DFT results

## Au₂Sb (P6₃/mmc)
TM results
electronic density of states near the Fermi level (within about 0.2 eV): 0.348 states/eV per atom

## Sc₅BiTe₄ (010) surface (Immm), thickness t = 8.8 Å
EV93 results
electronic density of states near the Fermi level (within about 0.2 eV): 0.637 states/eV per atom

## Ni₂AuGa, (100) film, about 9 Å thick, orientation given in the ordered crystal's axes, with cobalt in place of the outermost nickel
HSE06 results
electronic density of states near the Fermi level (within about 0.2 eV): 0.286 states/eV per atom
spin polarisation near the Fermi level: -4.38 %
highest spin magnetic moment among all atomic sites: 2.194 μ_B

## In₂AlSb₃ (010) surface (Cm), thickness t = 5.8 Å
HSE12s+SOC results
electronic density of states near the Fermi level (within about 0.2 eV): 0.292 states/eV per atom

## Ti₂Pd₂In (100) surface (P4/mbm), thickness t = 7.4 Å
r2SCAN results
electronic density of states near the Fermi level (within about 0.2 eV): 1.033 states/eV per atom

## RuIrO₄ (100) surface (I4₁md), thickness t = 9.5 Å
r2SCAN+rVV10 results
electronic density of states near the Fermi level (within about 0.2 eV): 0.589 states/eV per atom

## CaMg2Cu4, (100) film, about 8 Å thick (on the ordered crystal's own axes), with Ni for the outermost Cu
r2SCAN results
remark: doubtful
electronic density of states near the Fermi level (within about 0.2 eV): 0.649 states/eV per atom

## NiSn (P63/mmc)
r2SCAN+rVV10 results
electronic density of states near the Fermi level (within about 0.2 eV): 0.487 states/eV per atom
average electron speed at the Fermi level: 7.380 10⁵ m/s